DFT results

Sn₂Ge₂H, nanosheet by PBE (remark: doubtful: the gap is so narrow that the bands may be crossed or inverted) -> computed E_g (direct) 0.056 eV
zinc-blende SnC (F-43m), (110) surface, 3.6 Å film, hydrogen-capped by HSE06+D3(BJ) -> computed E_g (direct) 4.199 eV
monoclinic SnPtS₂Se₂ (Pm, no. 6), nanosheet, 1L by HSE06@PBE -> computed E_g (direct) 2.008 eV
monoclinic Cd₂ZnSSe₂ (010) (Cm, no. 8), 6.3 Å thick film by PBE -> computed E_g (direct) 1.652 eV
cubic aluminum arsenide (110), 6.0 Å thick film by PBE -> computed E_g (direct) 0.549 eV [experiment: bulk AlAs (F-43m): smallest direct gap 3.01 eV (300 K)]
wurtzite magnesium selenide (112̄0) (P6₃mc, no. 186), 6.3 Å thick film by HSE06@PBE -> computed E_g (direct) 3.783 eV [experiment: bulk MgSe (zinc blende, F-43m): band gap 4.05 eV (300 K)]
Pb3SeTe2 (Immm), (001) surface, 13.4 Å film by PBE -> computed E_g (direct) 0.563 eV
trigonal GeSi₂ (P3m1, no. 156) by HSEsol -> computed E_g (direct) 1.909 eV
rhombohedral SnSb₂Te₄ (R3̄m, no. 166), nanosheet, 2L by HSEsol -> computed E_g (direct) 0.522 eV
trigonal HgZnS₂ (112̄0) (P3m1, no. 156), 6.0 Å thick film by HSE06@PBE -> computed E_g (direct) 2.701 eV
trigonal B₃As₂Sb (112̄0) (P3m1, no. 156), 7.0 Å thick film by revTPSS -> computed E_g (direct) 0.707 eV
Sn2PtS3Se3 (Cm), sheet, 1 layer by r2SCAN -> computed E_g (direct) 1.543 eV